Computed values

We ran rev-vdW-DF2 on the surface reaction CCCHCHO_ads → CCCHCO_ads + H_ads on single-crystal Rh(100) (remark: this method missed its lab check) and found that its forward barrier Ea,fwd, referenced to the adsorbed reactant is 0.64 eV. When the reaction Ru(C6H6)(tmm)* → Ru(tmm)* + C6H6* on Ru(0001) precovered with 7.5 NH per nm² (1.59 nm² cell, tmm: trimethylenemethane) is calculated with r²SCAN+rVV10//rev-vdW-DF2 (remark: the same calculation in rev-vdW-DF2 missed its lab check on clean surfaces' barriers; the layer has a lower arrangement that the search missed; the path may rise further; only an estimate, as no saddle converged), the forward barrier Ea,fwd, referenced to the adsorbed reactant is 1.08 eV. We ran optB88-vdW//rev-vdW-DF2 on AlCl₃(ads) → AlCl₂(ads) + Cl(ads) on Me-amd-precovered (3.0 nm⁻²) Al/Ni-terminated NiAl(110) (1.64 nm² cell, Me-amd: N,N'-dimethylacetamidinate) (remark: the same calculation in rev-vdW-DF2 missed its lab check on clean surfaces' barriers) and found that its forward barrier Ea,fwd, referenced to the adsorbed reactant is 0.19 eV. When the reaction CO* → C* + O* on Si-terminated tetragonal WSi2(112) precovered with 9.6 CO per nm² (1.24 nm² surface supercell) is calculated with optB88-vdW//rev-vdW-DF2 (remark: the same calculation in rev-vdW-DF2 missed its lab check on clean surfaces' barriers; the surface itself rearranges; an adsorbed state may be short-lived; the layer has a lower arrangement that the search missed; the search may have missed a lower arrangement of the layer; may include a further rebuilding of the surface; the layer is metastable), the forward barrier Ea,fwd, referenced to the adsorbed reactant is 0.87 eV. We ran rev-vdW-DF2 on the reaction CH3C(O)2CHC(CH3)O* → acac* + O* on Ir(100) (acac: acetylacetonate) (remark: this method missed its lab check) and found that its forward barrier Ea,fwd, referenced to the adsorbed reactant is 0.13 eV. When the reaction TiCl4* → TiCl3* + Cl* on Si-terminated C54-TiSi2(111) precovered with 5.9 I per nm² (1.36 nm² cell) is calculated with optB88-vdW//rev-vdW-DF2 (remark: the same calculation in rev-vdW-DF2 missed its lab check on clean surfaces' barriers; the layer has a lower arrangement that the search missed; only an estimate, as no saddle converged), the forward barrier Ea,fwd, referenced to the adsorbed reactant is 0.52 eV. When the reaction Hf(NH3)CpCl* → Hf(NH2)CpCl* + H* on Hf/N-terminated HfN(100) is calculated with RPBE//rev-vdW-DF2 (remark: the barrier may be too low, as DFT didn't follow the whole path), the forward barrier Ea,fwd, referenced to the adsorbed reactant is 0.74 eV. We ran rev-vdW-DF2 on the reaction Ta(CH3OH)N* → TaN* + CH3OH* on N-terminated ε-TaN(10-11) (remark: this method missed its lab check) and found that its forward barrier Ea,fwd, referenced to the adsorbed reactant is 0.98 eV. We ran RPBE//rev-vdW-DF2 on the reaction Nb(CH3)3Cl2* → Nb(CH2)(CH3)2Cl2* + H* on Si-terminated NbSi2(10-12) precovered with 13.7 Si per nm² (1.53 nm² cell) (remark: an adsorbed state may be short-lived; a ligand has nearly left the adsorbed molecule; the layer has a lower arrangement that the search missed; the reactant is unbound in this method, so this means little) and found that its forward barrier Ea,fwd, referenced to the adsorbed reactant is 1.08 eV. When the reaction MoCp2Cl2* → MoCp2Cl* + Cl* on Mo(110) precovered with 5.7 CH3 per nm² (1.75 nm² cell) is calculated with rev-vdW-DF2 (remark: this method missed its lab check on clean surfaces' barriers; an adsorbed state may be short-lived), the forward barrier Ea,fwd, referenced to the adsorbed reactant is 0.52 eV. We ran optB88-vdW//rev-vdW-DF2 on the elementary step Al(C₂H₅)₂Br* → Al(C₂H₅)₂* + Br* on D0₂₃-type ZrAl₃(110) with Al termination (remark: the same calculation in rev-vdW-DF2 missed its lab check; a reactant or product has no intact minimum) and found that its forward barrier Ea,fwd, referenced to the adsorbed reactant is 0.05 eV and its apparent activation barrier, referenced to the gas-phase reactant is -1.62 eV. We ran r²SCAN+rVV10//rev-vdW-DF2 on *Ni(PF₃)₄ decomposition to *Ni(PF₃)₃ + *PF₃ over the Ni/Si-terminated (010) facet of NiSi (lattice constants b < a < c) (remark: the same calculation in rev-vdW-DF2 missed its lab check; the surface itself rearranges; only an estimate, as no saddle converged) and found that its forward barrier Ea,fwd, referenced to the adsorbed reactant is 1.30 eV and its apparent activation barrier, referenced to the gas-phase reactant is 0.74 eV. We ran r²SCAN+rVV10//rev-vdW-DF2 on the reaction Co(CH3C(CH2)CH3)(tmeda)Cl* → Co(tmeda)Cl* + CH3C(CH2)CH3* on Al/Co-terminated CoAl(110) (tmeda: tetramethylethylenediamine) (remark: the same calculation in rev-vdW-DF2 missed its lab check; a bond is so stretched that an adsorbate may be little more than its pieces; the energy of spin polarization is rev-vdW-DF2's; may be too high, as its change with spin is borrowed; the slab's lower magnetic state isn't used) and found that its forward barrier Ea,fwd, referenced to the adsorbed reactant is 1.00 eV. When MoOBr₃* → MoOBr₂* + Br* on the Si-terminated Mo₅Si₃(110) surface is calculated with RPBE//rev-vdW-DF2 (remark: the barrier may be too low, as DFT didn't follow the whole path), the forward barrier Ea,fwd, referenced to the adsorbed reactant is 0.22 eV. We ran rev-vdW-DF2 on hydrogen transfer from cyclo[C(CH₃)CH₂CH₂CH₂CH]* to the Si-terminated ZrSi₂(021) surface (axes c < a < b), giving cyclo[C(CH₃)CH₂CH₂CHCH]* + H* (remark: this method missed its lab check) and found that its forward barrier Ea,fwd, referenced to the adsorbed reactant is 0.93 eV and its apparent activation barrier, referenced to the gas-phase reactant is -0.14 eV. When *Ni(CO)₃ → *Ni(CO)₂ + *CO on the Al-terminated (101̄1) facet of Ni₂Al₃ is calculated with optB88-vdW//rev-vdW-DF2 (remark: the same calculation in rev-vdW-DF2 missed its lab check; a bond is so stretched that an adsorbate may be little more than its pieces), the forward barrier Ea,fwd, referenced to the adsorbed reactant is 0.27 eV. We ran rev-vdW-DF2 on Al(C₂H₅)Cl* → Al(C₂H₅)* + Cl* on Al/Ru-terminated RuAl(110) (remark: this method missed its lab check) and found that its forward barrier Ea,fwd, referenced to the adsorbed reactant is 0.13 eV. We ran RPBE//rev-vdW-DF2 on the surface step Al(acac)(CH₃)₂* → Al(CH₃)₂* + acac* on the nickel (111) surface (acac: acetylacetonate) (remark: a pose with a barely broken bond is lower; DFT didn't follow the whole path; the reactant is unbound in this method, so this means little) and found that its forward barrier Ea,fwd, referenced to the adsorbed reactant is 0.80 eV. When the reaction Si3H8* → SiH3SiH2SiH2* + H* on Co/Si-terminated CoSi(100) precovered with 2.6 acac per nm² (1.56 nm² cell, acac: acetylacetonate) is calculated with rev-vdW-DF2 (remark: this method missed its lab check on clean surfaces' barriers; an adsorbate has partly split; it may split as it lands), the forward barrier Ea,fwd, referenced to the adsorbed reactant is 0.58 eV. When the reaction SiClF3* → SiF3* + Cl* on Co/Si-terminated CoSi2(110) is calculated with RPBE//rev-vdW-DF2 (remark: the reactant is unbound in this method, so this means little), the forward barrier Ea,fwd, referenced to the adsorbed reactant is 0.86 eV. When the reaction SiH₂Cl₂* → SiH₂Cl* + Cl* on Ni-terminated δ-Ni₂Si(100) (axes b < a < c) precovered with 2.9 CH₂CHCH₂ per nm² (1.05 nm² surface supercell) is calculated with RPBE//rev-vdW-DF2 (remark: the layer rearranges into a higher form than its reference, and a lower one may exist), the forward barrier Ea,fwd, referenced to the adsorbed reactant is 1.12 eV, the Ea of the reverse step, with the products adsorbed apart as the reference is 1.14 eV, the apparent activation barrier, referenced to the gas-phase reactant is 1.07 eV and the transition-state destabilisation relative to the clean surface, both energies referenced to the gas (positive = less stable) is 1.40 eV. We ran rev-vdW-DF2 on the reaction cyclo[CH(SiH)CHCHCHCH]* → cyclo[CH(Si)CHCHCHCH]* + H* on Mo/Si-terminated tetragonal MoSi2(110) (remark: this method missed its lab check) and found that its forward barrier Ea,fwd, referenced to the adsorbed reactant is 0.61 eV. We ran r²SCAN+rVV10//rev-vdW-DF2 on the reaction Ta(CH3)3Cl2* → Ta(CH2)(CH3)2Cl2* + H* on Si-terminated TaSi2(10-12) precovered with 7.9 Cl per nm² (1.53 nm² cell) (remark: the same calculation in rev-vdW-DF2 missed its lab check on clean surfaces' barriers; the surface itself rearranges; the layer rearranges into a lower form than its reference; counts from the reactant's rearranged layer; the top may be too high, as its layer is in a higher form than the reactant's; may include a further rebuilding of the surface) and found that its forward barrier Ea,fwd, referenced to the adsorbed reactant is 2.44 eV. We ran optB88-vdW//rev-vdW-DF2 on the surface step COOH* → CO* + OH* on aluminum/copper-terminated η2-CuAl(001), cell axes b < c < a (remark: the same calculation in rev-vdW-DF2 missed its lab check) and found that its forward barrier Ea,fwd, referenced to the adsorbed reactant is 0.58 eV.